Computed values

Bi(0001) on Sr-ended SrMoO3(001) (cubic perovskite structure)
functional: r²SCAN+rVV10
work of separation: 0.71 J/m²
work of adhesion (at most twice the metal's surface energy): 0.62 J/m²
contact angle: 0 degrees

film of Fm-3m lanthanum antimonide (100) on Fm-3m lead fluoride (110)
functional: r²SCAN+rVV10
remark: this method failed a lab check: work of separation
work of separation: 0.78 J/m²

film of Pnma lanthanum indate (001) on Pnnm ruthenium diantimonide (010)
functional: r²SCAN+rVV10
work of separation: 1.06 J/m²
shortest distance across: 2.04 Å
interface dipole: -0.75 eV

film of I4_1/a calcium molybdate (001) on R-3c gallium oxide (01-12)
functional: r²SCAN+rVV10
work of separation: 1.58 J/m²
shortest distance across: 2.01 Å
interface dipole: -0.75 eV

film of Fm-3m strontium fluoride (110) on R-3c rhodium trifluoride (10-14)
functional: r²SCAN+rVV10
work of separation: 1.63 J/m²
shortest distance across: 1.96 Å
interface dipole: -2.21 eV

TaTe2 homobilayer
functional: r²SCAN+rVV10
remark: this method failed a lab check: work of separation
work of separation: 0.451 J/m²

film of Pnma germanium selenide (100) on Cmc2_1 disilicon dinitride oxide (110)
functional: r²SCAN+rVV10
work of separation: 1.02 J/m²
shortest distance across: 1.91 Å
interface dipole: -0.69 eV

film of Pa-3 palladium diarsenide (100) on I-42d silver gallium selenide (101)
functional: r²SCAN+rVV10
remark: this method failed a lab check: work of separation
work of separation: 0.80 J/m²

film of I-42d cadmium tin arsenide (100) on I-42d copper aluminum ditelluride (001), lattice match 2
functional: r²SCAN+rVV10
work of separation: 1.61 J/m²
shortest distance across: 2.37 Å
interface dipole: -1.08 eV

F-43m InP(110) on Pnnm InS(010)
functional: r²SCAN+rVV10
work of separation: 0.99 J/m²
shortest distance across: 2.47 Å
interface dipole: -1.25 eV

P4/mmm MnIr(101) on P21/c La2Si2O7(001)
functional: r²SCAN+rVV10
remark: this method failed a lab check: work of separation
work of separation: 1.35 J/m²

Cmcm YSi(001) on P63mc BeO(10-10)
functional: r²SCAN+rVV10
remark: this method failed a lab check: work of separation
work of separation: 0.91 J/m²

titanium(0001)/tantalum nitride (10−10) (tungsten carbide type)
functional: r²SCAN+rVV10
remark: this method failed its lab check
work of separation: 4.38 J/m²
work of adhesion (at most twice the metal's surface energy): 4.38 J/m²
contact angle: 35 degrees

film of C2/c gadolinium niobate (110) on P4_2/mnm tin dioxide (100)
functional: r²SCAN+rVV10
work of separation: 1.39 J/m²
shortest distance across: 2.05 Å
interface dipole: -2.07 eV

film of P4/mmm titanium aluminide (101) on Fm-3m cadmium oxide (100)
functional: r²SCAN+rVV10
remark: this method failed a lab check: work of separation
work of separation: 3.20 J/m²

film of I-4 trinickel phosphide (110) on F-43m beryllium sulfide (110)
functional: r²SCAN+rVV10
remark: this method failed a lab check: work of separation
work of separation: 0.80 J/m²